Zr6RhBi (Pm-3) was studied in r2SCAN (remark: metallic, and in good metals electrons carry most of the heat), where its bulk over shear modulus equals 3.79, its longitudinal sound speed equals 4.26 km/s, its transverse sound speed equals 1.88 km/s, its mean sound speed equals 2.12 km/s, its Debye temperature equals 228 K and its minimum lattice thermal conductivity equals 0.58 W/(m K).
Within r2SCAN, FePt9Al2 (P4/mmm, no. 123) (remark: metallic, and in good metals electrons carry most of the heat) is found to have a bulk over shear modulus of 2.58, a longitudinal sound speed of 4.64 km/s, a transverse sound speed of 2.34 km/s, a mean sound speed of 2.63 km/s, a Debye temperature of 319 K and a minimum lattice thermal conductivity of 0.86 W/(m K).
Within r2SCAN, PuRuB4 (Pbam, no. 55) (remark: metallic, and in good metals electrons carry most of the heat) is found to have a bulk over shear modulus of 1.20, a longitudinal sound speed of 6.79 km/s, a transverse sound speed of 4.27 km/s, a mean sound speed of 4.70 km/s, a Debye temperature of 643 K and a minimum lattice thermal conductivity of 1.8 W/(m K).
ErCr4Al8 (I4/mmm, no. 139) was studied in r2SCAN (remark: metallic, and in good metals electrons carry most of the heat), where its bulk over shear modulus equals 1.14, its longitudinal sound speed equals 6.75 km/s, its transverse sound speed equals 4.29 km/s, its mean sound speed equals 4.72 km/s, its Debye temperature equals 557 K and its minimum lattice thermal conductivity equals 1.3 W/(m K).
Within r2SCAN, CrRh2Ir (P4/mmm, no. 123) (remark: metallic, and in good metals electrons carry most of the heat) is found to have a bulk over shear modulus of 1.54, a longitudinal sound speed of 5.89 km/s, a transverse sound speed of 3.48 km/s, a mean sound speed of 3.85 km/s, a Debye temperature of 480 K and a minimum lattice thermal conductivity of 1.3 W/(m K).
Within r2SCAN, Ca3HfPd4 (P4/mmm) (remark: metallic, and in good metals electrons carry most of the heat) is found to have a bulk over shear modulus of 2.52, a longitudinal sound speed of 3.97 km/s, a transverse sound speed of 2.02 km/s, a mean sound speed of 2.26 km/s, a Debye temperature of 245 K and a minimum lattice thermal conductivity of 0.59 W/(m K).
Within r2SCAN, TiCrIr6 (P-6m2, no. 187) (remark: metallic, and in good metals electrons carry most of the heat) is found to have a bulk over shear modulus of 1.71, a longitudinal sound speed of 5.43 km/s, a transverse sound speed of 3.11 km/s, a mean sound speed of 3.46 km/s, a Debye temperature of 427 K and a minimum lattice thermal conductivity of 1.1 W/(m K).
Within r2SCAN+U, MgCrV(PO4)2F2 (P-1) is found to have a bulk over shear modulus of 1.70, a longitudinal sound speed of 7.42 km/s, a transverse sound speed of 4.26 km/s, a mean sound speed of 4.73 km/s, a Debye temperature of 622 K and a minimum lattice thermal conductivity of 1.7 W/(m K).
Within r2SCAN, Sc5PSe5 (C2/m, no. 12) (remark: metallic, and in good metals electrons carry most of the heat) is found to have a bulk over shear modulus of 1.47, a longitudinal sound speed of 5.67 km/s, a transverse sound speed of 3.38 km/s, a mean sound speed of 3.74 km/s, a Debye temperature of 401 K and a minimum lattice thermal conductivity of 0.89 W/(m K).
Zr6CoAl2 (P-62m, no. 189) was studied in r2SCAN (remark: metallic, and in good metals electrons carry most of the heat), where its bulk over shear modulus equals 1.90, its longitudinal sound speed equals 5.57 km/s, its transverse sound speed equals 3.09 km/s, its mean sound speed equals 3.45 km/s, its Debye temperature equals 377 K and its minimum lattice thermal conductivity equals 0.88 W/(m K).
Within r2SCAN, Ag3Al4 (R-3m) (remark: metallic, and in good metals electrons carry most of the heat) is found to have a bulk over shear modulus of 2.53, a longitudinal sound speed of 4.96 km/s, a transverse sound speed of 2.52 km/s, a mean sound speed of 2.83 km/s, a Debye temperature of 331 K and a minimum lattice thermal conductivity of 0.86 W/(m K).
HgSbAs (P3m1, no. 156) was studied in r2SCAN+rVV10 (remark: metallic, and in good metals electrons carry most of the heat), where its bulk over shear modulus equals 2.21, its longitudinal sound speed equals 2.54 km/s, its transverse sound speed equals 1.35 km/s, its mean sound speed equals 1.51 km/s, its Debye temperature equals 152 K and its minimum lattice thermal conductivity equals 0.33 W/(m K).
Within r2SCAN, Ta3PdN (Cmcm, no. 63) (remark: metallic, and in good metals electrons carry most of the heat) is found to have a bulk over shear modulus of 3.21, a longitudinal sound speed of 4.90 km/s, a transverse sound speed of 2.30 km/s, a mean sound speed of 2.59 km/s, a Debye temperature of 315 K and a minimum lattice thermal conductivity of 0.88 W/(m K).
Within r2SCAN, Sr2NiPtAl4 (Amm2, no. 38) (remark: metallic, and in good metals electrons carry most of the heat) is found to have a bulk over shear modulus of 1.57, a longitudinal sound speed of 4.73 km/s, a transverse sound speed of 2.77 km/s, a mean sound speed of 3.08 km/s, a Debye temperature of 329 K and a minimum lattice thermal conductivity of 0.74 W/(m K).
Within r2SCAN, NiAu3As8 (R-3, no. 148) (remark: metallic, and in good metals electrons carry most of the heat) is found to have a bulk over shear modulus of 2.26, a longitudinal sound speed of 4.34 km/s, a transverse sound speed of 2.29 km/s, a mean sound speed of 2.56 km/s, a Debye temperature of 285 K and a minimum lattice thermal conductivity of 0.69 W/(m K).
AgAl(SO4)2 (C2/m, no. 12) was studied in r2SCAN, where its bulk over shear modulus equals 2.12, its longitudinal sound speed equals 4.90 km/s, its transverse sound speed equals 2.64 km/s, its mean sound speed equals 2.95 km/s, its Debye temperature equals 382 K and its minimum lattice thermal conductivity equals 1.1 W/(m K).
Tb2Ni3B6 (Cmmm, no. 65) was studied in r2SCAN (remark: metallic, and in good metals electrons carry most of the heat), where its bulk over shear modulus equals 1.34, its longitudinal sound speed equals 7.00 km/s, its transverse sound speed equals 4.28 km/s, its mean sound speed equals 4.72 km/s, its Debye temperature equals 642 K and its minimum lattice thermal conductivity equals 1.8 W/(m K).
Within r2SCAN, V6PtIn (Pm-3, no. 200) (remark: metallic, and in good metals electrons carry most of the heat) is found to have a bulk over shear modulus of 1.82, a longitudinal sound speed of 5.49 km/s, a transverse sound speed of 3.09 km/s, a mean sound speed of 3.44 km/s, a Debye temperature of 419 K and a minimum lattice thermal conductivity of 1.1 W/(m K).
Within r2SCAN, La2InSi2 (Pbam, no. 55) (remark: metallic, and in good metals electrons carry most of the heat) is found to have a bulk over shear modulus of 1.65, a longitudinal sound speed of 4.46 km/s, a transverse sound speed of 2.58 km/s, a mean sound speed of 2.86 km/s, a Debye temperature of 289 K and a minimum lattice thermal conductivity of 0.62 W/(m K).
Within r2SCAN+rVV10, Ba6IrPd (C2/m) (remark: metallic, and in good metals electrons carry most of the heat) is found to have a bulk over shear modulus of 1.58, a longitudinal sound speed of 2.24 km/s, a transverse sound speed of 1.31 km/s, a mean sound speed of 1.45 km/s, a Debye temperature of 119 K and a minimum lattice thermal conductivity of 0.20 W/(m K).
Within r2SCAN, Sr2SnN2 (Cmce) (remark: metallic, and in good metals electrons carry most of the heat) is found to have a bulk over shear modulus of 1.52, a longitudinal sound speed of 4.80 km/s, a transverse sound speed of 2.84 km/s, a mean sound speed of 3.15 km/s, a Debye temperature of 345 K and a minimum lattice thermal conductivity of 0.79 W/(m K).
Ge3Si2O(PO4)6 (P-31c, no. 163) was studied in r2SCAN, where its bulk over shear modulus equals 1.35, its longitudinal sound speed equals 7.15 km/s, its transverse sound speed equals 4.37 km/s, its mean sound speed equals 4.83 km/s, its Debye temperature equals 617 K and its minimum lattice thermal conductivity equals 1.6 W/(m K).
Within r2SCAN, AlSiAs3 (Pnma, no. 62) is found to have a bulk over shear modulus of 1.38, a longitudinal sound speed of 5.65 km/s, a transverse sound speed of 3.43 km/s, a mean sound speed of 3.79 km/s, a Debye temperature of 413 K and a minimum lattice thermal conductivity of 0.93 W/(m K).
Within r2SCAN, La2Pt3AuSi4 (P-4m2, no. 115) (remark: metallic, and in good metals electrons carry most of the heat) is found to have a bulk over shear modulus of 2.31, a longitudinal sound speed of 4.70 km/s, a transverse sound speed of 2.46 km/s, a mean sound speed of 2.76 km/s, a Debye temperature of 310 K and a minimum lattice thermal conductivity of 0.76 W/(m K).